DFT results

DFT-r2SCAN gives ordered Mg₀.₅Hg₀.₅Se (I-42d) a formation energy from the elements of -0.85 eV atom⁻¹.